Simulation summary

We ran LAK on r2SCAN geometries on an O atom (bonded to 1 In, 1 Ga and 2 Zn; to 1 In, 2 Ga and 1 Zn without the defect; 3.53 Å from the defect) at interstitial H (charge -1; as a hydroxyl; nearest metals Zn at 2.4 Å, Ga at 2.5 Å, Ga at 2.5 Å, In at 2.7 Å and Zn at 3.2 Å) in glassy InGaZnO4 (remark: such values missed their lab check; a learned potential made the glass; metals trap two of the electrons, and in HSE06 such forms are almost never as stable as charge +1; includes a lasting rearrangement of the glass) and found that its ¹⁷O QCC (C_Q) is 3.84 MHz.